First-principles data

| Crystal | Space group | Case | Method | ¹¹B quadrupolar coupling constant C_Q [MHz] | η_Q | Integrated spin magnetization in the atom's Voronoi volume [electrons] | s-projected spin magnetization within the atom's PAW sphere [electrons] | p-projected spin magnetization within the atom's PAW sphere [electrons] |
|---|---|---|---|---|---|---|---|---|
| h-BN | No. 194 | antisite boron on the nitrogen sublattice adjacent to a carbon substitutional on nitrogen, at the measured lattice, charge 0, spin 1/2, about C1 symmetry, nucleus: B with 2 N at 1.45 to 1.48 Å and 1 C at 1.61 Å, 3.36 Å from the atom with the most spin | hybrid DFT (HSE06) | 3.53 | 0.09 | 0.040 | 0.007 | 0.019 |
| 4H-SiC | - | boron substitutional on silicon adjacent to a germanium substitutional on silicon, 4H polytype, charge 0, spin 1/2, on the hexagonal site of Si and the hexagonal site of Si, about C1 symmetry, nucleus: B with 3 C at 1.64 to 1.67 Å, part of the defect, 2.42 Å from the atom with the most spin | hybrid DFT (HSE06) | 3.86 | 0.04 | 0.025 | -0.001 | 0.002 |
| HfSiO4 | No. 141 | boron substitutional on silicon adjacent to an oxygen monovacancy, charge +2, spin 1/2, about Cs symmetry, nucleus: B with 3 O at 1.34 to 1.41 Å, part of the defect, 1.41 Å from the atom with the most spin | hybrid DFT (HSE06) | 3.16 | 0.52 | -0.018 | -0.006 | -0.017 |